LAK on r2SCAN geometries gives a Zn atom (bonded to 4 O and 1 H; to 5 O without the defect; 2.21 Å from the defect) at an O vacancy holding one H (charge +1; as H on metal; the missing O was bonded to 2 In and 2 Zn; nearest metals In at 2.0 Å, Zn at 2.2 Å, Zn at 2.2 Å, In at 2.6 Å and Zn at 3.2 Å) in InGaZnO4 in the amorphous phase (remark: such values missed their lab check; a learned potential made the glass) a ⁶⁷Zn NMR quadrupolar coupling parameter C_Q of 22.9 MHz.